First-principles data

When the band of the O-H stretch of weakly hydrogen-bonded OH bonded to Si (the lower in wavenumber of 2 such; one mode per cell) at the reacting site after the step Hf-O-H* + AlMe3 → Hf-O-AlMe2* + CH4 (earlier: HfCl4 binds at O-H and loses Cl as HCl, then H2O replaces the grafted group's Cl with OH, releasing HCl (three times)) on α-cristobalite SiO2(101) with 4.9 single silanols per nm² (1.6 nm² cell) is calculated with rev-vdW-DF2 (remark: such values missed their lab check in r2SCAN+rVV10; the product may have lower forms), the harmonic vibrational wavenumber ν̃ is 3583 1/cm.